Calculated properties

Ga5AlN3Sb3 (Cm), (010) surface, 5.6 Å film
functional: r²SCAN+D3(BJ)+SOC
ionization energy: 5.10 eV

Y2OS2 (P21/c), (001) surface, 13.4 Å film
functional: HSE03
remark: doubtful: it includes the strain energy of another functional's geometry
surface energy: 0.79 J/m²

Ba3Zr2TaO9 (P-3m1), N substituting for O (next to 2 Zr), 1 in 18
functional: r²SCAN
density of states within about 0.4 eV of the Fermi level: 0.150 states/eV per atom

Sc3Se2S (Immm)
functional: r²SCAN+SOC
density of states within about 0.2 eV of the Fermi level: 0.515 states/eV per atom

Hf3Se4Te4Zr (P3m1, trigonal)
functional: optB88-vdW
density of states within about 0.4 eV of the Fermi level: 0.236 states/eV per atom

La2PoS2 (P-3m1, trigonal)
functional: HSE
calculated widest gap near the Fermi level: 2.384 eV
calculated gap between filled and empty levels: 2.384 eV

AgAl6 (C2/m, monoclinic)
functional: GGA-PBEsol
lattice constant a: 4.985 Å
lattice constant b: 2.854 Å
lattice constant c: 16.04 Å
density: 3.946 g/cm³
mean distance to the nearest neighbour: 2.808 Å
mean distance from Ag to its 12 nearest neighbours: 2.827 Å

CoNi5Pd (R3m, rhombohedral)
functional: EAM (force field)
bulk modulus: 169 GPa

BFe (Cmcm, orthorhombic), Sb substituting for Fe, 1 out of 12
functional: GGA-PBEsol
density of states within about 0.4 eV of the Fermi level: 0.685 states/eV per atom
spin polarisation near the Fermi level: -26.72 %
net spin moment of the cell: 6.104 μB
largest spin moment on one atom: 0.893 μB

ClK2N2, (010)-oriented slab, ~8 Å thick, indexed on the ordered crystal's axes, outermost K replaced by Rb
functional: r²SCAN
work function: 1.33 eV

(001)-oriented CaFeGe2O6 surface (C2/c, monoclinic), 7.8 Å thick film
functional: MACE-MPA-0 (machine-learned potential)
surface energy: 0.82 J/m²

(001)-oriented NbPt3Rh surface (Cmcm, orthorhombic), 7.7 Å thick film
functional: r²SCAN
density of states within about 0.2 eV of the Fermi level: 0.758 states/eV per atom

FeN6Ti5 (C2/m, monoclinic)
functional: GGA-PBEsol
remark: not the ground state
density of states within about 0.4 eV of the Fermi level: 0.424 states/eV per atom
spin polarisation near the Fermi level: -5.25 %
shear modulus (Hill average): 177.9 GPa
Young's modulus (Hill average): 442.0 GPa
largest spin moment on one atom: 3.010 μB
Poisson's ratio (Hill average): 0.242

(010)-oriented Ir2Sn3 surface (C2/c, monoclinic), 6.0 Å thick film
functional: r²SCAN
surface energy: 1.05 J/m²

(110)-oriented Mn4Nb5Ru surface (P4/mmm, tetragonal), 4.3 Å thick film
functional: r²SCAN
remark: doubtful
surface energy: 2.13 J/m²

HfWC (P31m), neutral C vacancy (site 2 of 2), 27-atom cell
functional: GGA-PBEsol
density of states within about 0.4 eV of the Fermi level: 0.551 states/eV per atom

Al3VZr2 (R-3m, rhombohedral), neutral Al vacancy, 24-atom supercell, referenced to the pure elements
functional: GGA-PBEsol
formation energy: 2.74 eV

SiBiTe3 (R-3), sheet, 1 layer
functional: r²SCAN
remark: doubtful: it includes the strain energy of another functional's geometry
formation energy: -0.21 eV per atom

Cu3AsS4 (I-42m), Co substituting for Cu (site 1 of 2), 1 in 15
functional: MACE-MPA-0 (machine-learned potential)
substitution energy: 0.31 eV

CHfRuW (P-6m2, hexagonal), neutral W vacancy, 32-atom supercell, referenced to the pure elements
functional: vdW-DF-C09
remark: doubtful: it includes the strain energy of another functional's geometry
formation energy: 4.02 eV

Al4Cu7PtRu2 (Amm2, orthorhombic)
functional: MACE-MPA-0 (machine-learned potential)
formation energy: -0.03 eV per atom

RuO2 (Pa-3), Br substituting for O, 1 in 16
functional: GGA-PBEsol
substitution energy: 4.59 eV

Ca2Ru2O7 (I41/amd), Ga substituting for Ca, 1 in 8
functional: r²SCAN
density of states within about 0.4 eV of the Fermi level: 0.535 states/eV per atom

(100)-oriented Sb2Sc2YZr surface (I4mm, tetragonal), 4.2 Å thick film
functional: r²SCAN+SOC
work function: 3.41 eV

TaMo3ReS10 (Cm), sheet, 2 layers
functional: HSE06+D3(BJ)
remark: doubtful
electron affinity: 4.69 eV

(001)-oriented PtRu6Ta5 surface (Immm, orthorhombic), 19.0 Å thick film
functional: SevenNet-l3i5 (machine-learned potential)
surface energy: 2.26 J/m²

AlFe6Ge (P-6m2, hexagonal), Co substituting for Fe (site 1 of 2), 1 out of 18
functional: GGA-PBEsol
density of states within about 0.4 eV of the Fermi level: 0.877 states/eV per atom
spin polarisation near the Fermi level: -19.06 %
net spin moment of the cell: 36.35 μB
largest spin moment on one atom: 2.170 μB

La3RuSn, (010)-oriented slab, ca. 7 Å thick, in the ordered crystal's own setting
functional: GGA-PBEsol
work function: 2.32 eV

C40 MoSi2, Ru substituting for Si, 1 out of 18
functional: HSE
remark: doubtful: it includes the strain energy of another functional's geometry
substitution energy: 2.31 eV

(110)-oriented Cl6HgK2Mn surface (P-1, triclinic), 7.2 Å thick film
functional: GAM
remark: not the ground state; doubtful: it includes the strain energy of another functional's geometry
surface energy: 0.06 J/m²

Ti3Ga2N (P4132)
functional: GGA-PBEsol
volume: 13.0 Å³ per atom

AuBa6Pd2Rh (R3, rhombohedral), neutral Pd vacancy (next to 6 Ba and 1 Rh), 30-atom supercell, referenced to the pure elements
functional: r²SCAN+SOC
remark: doubtful: it includes the strain energy of another functional's geometry
formation energy: 0.70 eV